Calculations on a 2D form of STeW in C2/m, #12 (2 layers) with PET-OMat-S+D3(BJ) (machine-learned potential) yield an energy of cleavage of 0.52 J/m².
Calculations on neutral antisite Si on the Ge sublattice in ordered Ge1.5Si1.5N4 in R3, #146 (28-atom cell, from the pure elements) with PBE+D3(BJ) (remark: doubtful: it includes the strain energy of another functional's geometry) yield a defect formation energy of -2.84 eV.